[r2SCAN meta-GGA] amorphous In-Ga-Zn oxide (In:Ga:Zn = 1:3:6), Zn atom (bonded to 4 O; 3.60 Å from the defect) at an O vacancy holding one H (charge -1; as H on metal; the missing O was bonded to 1 In, 2 Ga and 1 Zn; nearest metals Ga at 1.7 Å, Ga at 1.7 Å, Zn at 1.9 Å, In at 2.6 Å and Ga at 3.2 Å) (remark: such values missed their lab check; a learned potential made the glass; metals trap two of the electrons, and in HSE06 such forms are almost never as stable as charge +1): electric quadrupole interaction constant C_Q(⁶⁷Zn) = 48.3 MHz, EFG asymmetry parameter η = 0.15
[LAK on r²SCAN geometries] amorphous In-Ga-Zn oxide (In:Ga:Zn = 4:2:3), Zn atom (bonded to 4 O at 1.89 to 2.11 Å), defect-free, quenched sample 5 (remark: such values missed their lab check; a learned potential made the glass): electric quadrupole interaction constant C_Q(⁶⁷Zn) = -21.3 MHz
[LAK on r²SCAN geometries] amorphous InGaZnO4 with a low mass density of 4.75 g cm⁻³, Zn atom (bonded to 4 O at 1.93 to 2.10 Å), defect-free, quenched sample 4 (remark: such values missed their lab check; a learned potential made the glass; the sign means little, as η is near 1): electric quadrupole interaction constant C_Q(⁶⁷Zn) = 26.1 MHz
[LAK on r²SCAN geometries] amorphous gallium zinc oxide with an atomic Ga:Zn ratio of 1:5, Zn atom (bonded to 4 O; 2.49 Å from the defect) at interstitial H (charge +1; as a hydroxyl; nearest metals Zn at 2.4 Å, Zn at 2.5 Å, Zn at 2.5 Å, Zn at 2.6 Å and Zn at 2.6 Å) (remark: such values missed their lab check; a learned potential made the glass): electric quadrupole interaction constant C_Q(⁶⁷Zn) = -21.7 MHz
[HSE06 on r²SCAN geometries] amorphous In-Ga-Zn-O (In:Ga:Zn = 5:1:6), Zn atom (bonded to 4 O at 1.93 to 2.25 Å), defect-free, quenched sample 2 (remark: such values missed their lab check; a learned potential made the glass): electric quadrupole interaction constant C_Q(⁶⁷Zn) = 26.6 MHz
[LAK on r²SCAN geometries] amorphous indium zinc oxide with an atomic In:Zn ratio of 1:3, Zn atom (bonded to 5 O; 3.44 Å from the defect) at interstitial H (charge +1; as a hydroxyl; nearest metals Zn at 2.5 Å, Zn at 2.5 Å, Zn at 2.6 Å, Zn at 2.6 Å and Zn at 2.6 Å) (remark: such values missed their lab check; a learned potential made the glass; includes a lasting rearrangement of the glass): electric quadrupole interaction constant C_Q(⁶⁷Zn) = 19.0 MHz
[r2SCAN meta-GGA] amorphous Ga-Zn oxide (Ga:Zn = 1:1), Zn atom (bonded to 4 O at 1.94 to 2.21 Å), defect-free, quenched sample 1 (remark: such values missed their lab check; a learned potential made the glass): electric quadrupole interaction constant C_Q(⁶⁷Zn) = 29.2 MHz, EFG asymmetry parameter η = 0.02
[HSE06 on r²SCAN geometries] amorphous In-Ga-Zn-O (In:Ga:Zn = 2:1:1), Zn atom (bonded to 3 O; to 4 O without the defect; 2.53 Å from the defect) at interstitial H (charge -1; as a hydroxyl; nearest metals Zn at 2.5 Å, Zn at 2.6 Å, In at 2.6 Å, In at 2.8 Å and Ga at 2.8 Å) (remark: such values missed their lab check; a learned potential made the glass; metals trap two of the electrons, and in HSE06 such forms are almost never as stable as charge +1; includes a lasting rearrangement of the glass): electric quadrupole interaction constant C_Q(⁶⁷Zn) = -20.2 MHz
[r2SCAN meta-GGA] amorphous In-Ga-Zn oxide (In:Ga:Zn = 4:1:1), Zn atom (bonded to 5 O at 2.01 to 2.18 Å), defect-free, quenched sample 2 (remark: such values missed their lab check; a learned potential made the glass): electric quadrupole interaction constant C_Q(⁶⁷Zn) = 26.5 MHz, EFG asymmetry parameter η = 0.14
[r2SCAN meta-GGA] amorphous In-Ga-Zn-O (In:Ga:Zn = 1:2:1), Zn atom (bonded to 4 O; to 5 O without the defect; 3.51 Å from the defect) at an O vacancy (charge 0; the missing O was bonded to 1 In, 2 Ga and 1 Zn; nearest metals Ga at 1.6 Å, In at 1.6 Å, Zn at 1.9 Å, Ga at 3.2 Å and Ga at 3.2 Å) (remark: such values missed their lab check; a learned potential made the glass; includes a lasting rearrangement of the glass; the sign means little, as η is near 1): electric quadrupole interaction constant C_Q(⁶⁷Zn) = 25.6 MHz, EFG asymmetry parameter η = 0.94
[HSE06 on r²SCAN geometries] amorphous gallium zinc oxide with an atomic Ga:Zn ratio of 1:2, Zn atom (bonded to 4 O; 2.98 Å from the defect) at an O vacancy holding one H (charge +1; as H on metal; the missing O was bonded to 4 Zn; nearest metals Zn at 1.8 Å, Zn at 2.0 Å, Zn at 2.5 Å, Zn at 3.0 Å and Ga at 3.0 Å) (remark: such values missed their lab check; a learned potential made the glass): electric quadrupole interaction constant C_Q(⁶⁷Zn) = 23.0 MHz
[r2SCAN meta-GGA] amorphous indium zinc oxide with an atomic In:Zn ratio of 1:5, Zn atom (bonded to 4 O at 1.91 to 1.98 Å) (the higher in coupling of 2 such), defect-free, quenched sample 2 (remark: such values missed their lab check; a learned potential made the glass): electric quadrupole interaction constant C_Q(⁶⁷Zn) = 26.0 MHz, EFG asymmetry parameter η = 0.71
[LAK on r²SCAN geometries] amorphous In-Ga-Zn-O (In:Ga:Zn = 3:1:2), Zn atom (bonded to 4 O; 3.71 Å from the defect) at an O vacancy holding one H (charge -1; as H on metal; the missing O was bonded to 2 In and 2 Zn; nearest metals In at 1.3 Å, In at 1.7 Å, In at 2.8 Å, Zn at 3.8 Å and Ga at 3.8 Å) (remark: such values missed their lab check; a learned potential made the glass; metals trap two of the electrons, and in HSE06 such forms are almost never as stable as charge +1): electric quadrupole interaction constant C_Q(⁶⁷Zn) = -29.7 MHz
[HSE06 on r²SCAN geometries] amorphous In-Ga-Zn-O (In:Ga:Zn = 1:1:4), Zn atom (bonded to 4 O at 1.86 to 2.11 Å), defect-free, quenched sample 4 (remark: such values missed their lab check; a learned potential made the glass): electric quadrupole interaction constant C_Q(⁶⁷Zn) = -24.9 MHz